{"compound": "anatase TiO2 with 1 Pb for Ti and 2 interstitial H in 16 formula units", "system": "lowest arrangement found, stress-free, space group C2", "method": "DD-PBE0 on r2SCAN+rVV10 geometries", "remark": "not checked against measurements", "computed band gap [eV]": 2.69}
{"compound": "HfO2:(Y,Mo) in the polar Pca2₁ phase, on 6.25% and 3.12% of cation sites respectively", "system": "zero stress, one Hf29Y2MoO64 special quasirandom structure (SQS)", "method": "HSE06 on r2SCAN+rVV10 geometries", "remark": "not checked against measurements", "computed band gap (counting any defect levels) [eV]": 3.11}
{"compound": "zinc-blende-type ZnS alloyed with Cd at a cation fraction of 8.33%", "system": "zero stress, one Zn44Cd4S48 special quasirandom structure (SQS)", "method": "HSE06 on r2SCAN+rVV10 geometries", "remark": "this method missed its lab check", "computed band gap (counting any defect levels) [eV]": 3.26}
{"compound": "Hf0.5Zr0.5O2:La,P (3.12 and 3.12 cat%, respectively) in the monoclinic P21/c phase", "system": "zero stress, one Hf15Zr15LaPO64 special quasirandom structure (SQS)", "method": "HSE06 on r2SCAN+rVV10 geometries", "remark": "not checked against measurements", "computed band gap (counting any defect levels) [eV]": 5.40}
{"compound": "Hf0.5Zr0.5O2:(La,Ta) in the polar Pca2₁ phase, on 6.25% and 6.25% of cation sites respectively", "system": "(001)-oriented film at +2% biaxial strain, single Hf14Zr14La2Ta2O64 special quasirandom structure", "method": "LDA", "remark": "not checked against measurements", "computed band gap (counting any defect levels) [eV]": 3.62}
{"compound": "zinc-blende-type Zn0.67Mg0.33O alloyed with Hf, with cation-site fractions of 4.17% Hf and 4.17% compensating vacancies", "system": "zero stress, one Zn28Mg16Hf2O48 special quasirandom structure (SQS)", "method": "GGA-PBEsol", "remark": "the same calculation in HSE06 missed its lab check", "computed band gap (counting any defect levels) [eV]": 1.13}
{"compound": "non-centrosymmetric orthorhombic Pca21 ZrO2 co-substituted with N on 3.12% of the anion positions and Cl on 3.12% of the anion positions", "system": "σ = 0, Zr32O60N2Cl2 supercell", "method": "HSE06 on r2SCAN+rVV10 geometries", "remark": "not checked against measurements", "computed band gap (counting any defect levels) [eV]": 4.90}
{"compound": "single layer SnSiTe2 of SnS type (upper: Si and Te, lower: Sn and Te)", "system": "optimized from a polar starting geometry", "method": "r2SCAN+rVV10", "remark": "not checked against measurements; another form is lower than the polar one", "computed band gap [eV]": 0.75}
{"compound": "polar orthorhombic (Pca21) ZrO2 with La on 12.5% of the cation sites and W on 6.25% of the cation sites", "system": "stress-free, one quasi-random Zr26La4W2O64 cell, uniform polarization reversal through the tetragonal structure", "method": "HSE06 on r2SCAN+rVV10 geometries", "remark": "the tetragonal structure is distorted", "computed band gap (at the transition state) [eV]": 3.97}
{"compound": "polar orthorhombic (Pca21) ZrO2 with La on 6.25% of the cation sites and compensating vacancies on 1.56% of the O sites", "system": "(001) film at +2% biaxial strain, one quasi-random Zr30La2O63 cell, uniform polarization reversal with oxygen crossing the cation planes, through Pbcm", "method": "HSE06 on r2SCAN+rVV10 geometries", "computed band gap (at the transition state) [eV]": 4.60}
{"compound": "Sr-Sn co-doped wurtzite AlN with 8.33% Sr and 8.33% Sn on the cation sites", "system": "fully relaxed, one Al40Sr4Sn4N48 SQS, uniform switching through the layered hexagonal (P6_3/mmc) structure", "method": "HSE06 on r2SCAN+rVV10 geometries", "computed band gap (at the transition state) [eV]": 2.89}
{"compound": "antipolar orthorhombic (Pbca) ZrO2 with Ba on 6.25% of the cation sites and compensating vacancies on 3.12% of the O sites", "system": "clamped to the polar phase's (111) plane at 0% biaxial strain, in its own lowest orientation, one quasi-random Zr30Ba2O62 cell", "method": "GGA-PBEsol", "remark": "not checked against measurements", "computed band gap (counting any defect levels) [eV]": 3.70}
{"compound": "single-layer SnS-type Si2STe with upper Si/S and lower Si/Te atoms", "system": "optimized from a polar starting geometry", "method": "GGA-PBEsol", "remark": "not checked against measurements; another form is lower than the polar one", "computed band gap [eV]": 0.43}
{"compound": "wurtzite-structure ZnS with 16.7% of its cation sites occupied by Cd", "system": "zero stress, one Zn40Cd8S48 special quasirandom structure (SQS)", "method": "HSE", "remark": "this method missed its lab check", "computed band gap (counting any defect levels) [eV]": 3.07}
{"compound": "perovskite BaZrO3 with 1 Bi for Ba and 1 Na for Ba in 8 formula units", "system": "lowest arrangement found, stress-free, space group Pm", "method": "HSE06 on r2SCAN+rVV10 geometries", "remark": "not checked against measurements", "computed band gap [eV]": 4.85}
{"compound": "Hf0.75Zr0.25O2:Ca (Pca2₁, 3.12% cation-site substitution, 1.56% of O sites vacant for charge balance)", "system": "no applied stress, Hf23Zr8CaO63 quasirandom supercell (one configuration), homogeneous reversal via polar-spacer layer interchange", "method": "HSE06 on r2SCAN+rVV10 geometries", "remark": "another path to the same state is lower", "computed band gap (at the transition state) [eV]": 5.22}
{"compound": "wurtzite-structure GaN with 4.17% of its cation sites occupied by Fe", "system": "zero stress, one Ga46Fe2N48 special quasirandom structure (SQS)", "method": "GGA-PBEsol", "remark": "the same calculation in HSE06 missed its lab check", "computed band gap (counting any defect levels) [eV]": 0.97}
{"compound": "(Ca, W):ZrO2, antipolar orthorhombic Pbca, Ca/(all cations) = 6.25%, W/(all cations) = 6.25%", "system": "zero stress, one Zr28Ca2W2O64 special quasirandom structure (SQS)", "method": "HSE06 on r2SCAN+rVV10 geometries", "remark": "not checked against measurements", "computed band gap (counting any defect levels) [eV]": 4.00}
{"compound": "Sn-alloyed polar Pca2₁ ZrO2 with Sn on 6.25% of cation sites", "system": "(111)-oriented film at +2% biaxial strain, single Zr30Sn2O64 special quasirandom structure", "method": "HSE06 on r2SCAN+rVV10 geometries", "remark": "not checked against measurements", "computed band gap (counting any defect levels) [eV]": 5.35}
{"compound": "layered hexagonal AlN co-doped with 4.17 cat% Sr and 4.17 cat% Hf, held flat", "system": "zero stress, one Al44Sr2Hf2N48 special quasirandom structure (SQS)", "method": "GGA-PBEsol", "remark": "the same calculation in HSE06 missed its lab check", "computed band gap (counting any defect levels) [eV]": 2.63}
{"compound": "an NbOI2-type monolayer of HfOCl2", "system": "relaxed from a polar start", "method": "HSE06 on r2SCAN+rVV10 geometries", "remark": "not checked against measurements; it has no polar well; another form is lower than the polar one", "computed band gap [eV]": 4.08}
{"compound": "Ce-substituted Zn0.67Mg0.33O in the rocksalt structure (cation-site occupancy: 4.17% Ce, 4.17% compensating vacancies)", "system": "zero stress, one Zn28Mg16Ce2O48 special quasirandom structure (SQS)", "method": "r2SCAN+rVV10", "remark": "the same calculation in HSE06 missed its lab check", "computed band gap (counting any defect levels) [eV]": 1.52}
{"compound": "antipolar orthorhombic (Pbca) HfO2 with Si on 6.25% of the cation sites and Ti on 6.25% of the cation sites", "system": "stress-free, one quasi-random Hf28Si2Ti2O64 cell", "method": "HSE06 on r2SCAN+rVV10 geometries", "remark": "not checked against measurements", "computed band gap (counting any defect levels) [eV]": 4.44}
{"compound": "Hf0.25Zr0.75O2:Ga (Pca2₁, 12.5% cation-site substitution, 3.12% of O sites vacant for charge balance)", "system": "no applied stress, one quasirandom Zr21Hf7Ga4O62 supercell, single-domain homogeneous reversal, Pbcm-mediated, O crossing from one side of the cation planes to the other", "method": "HSE06 on r2SCAN+rVV10 geometries", "remark": "the polar phase is strongly distorted; includes an atom's hop to another site", "computed band gap (at the transition state) [eV]": 5.03}